First-principles data

1. TlCuMnSe2 in I-4m2: DFT-r2SCAN largest on-site spin moment (sphere-integrated) 4.06 Bohr magnetons
2. SnY2S4 in Fd-3m, No. 227, tin-119 Mössbauer spectra: r2SCAN+rVV10 δIS (Sn, rel. to CaSnO3 or SnO2) 3.92 mm/s, quadrupole splitting (QS) at the Sn site 0.00 mm/s
3. RuC3O3Br2 in C2/m, No. 12: r2SCAN+rVV10 mh* (∥ a) 3.1 m0, mh* (∥ b) 7.3 m0
4. GaLa2Ge in Amm2, No. 38: DFT-r2SCAN imaginary dielectric function ε2 (interband only) at 3 eV 14, imaginary dielectric function ε2 (interband only) at 5 eV 8.1